WC run on TiTaNbAl₉ (Fmm2), +1.5% shear deformation between [001] and [010] finished: near-Fermi-level density of states (DOS, window half-width ≈ 0.4 eV) = 0.269 states/eV per atom
GFN1-xTB (tight binding) run on W₇Mo (C2/m), under biaxial strain of +1% in the (001) plane finished: volume per atom = 17.4 Å^3/atom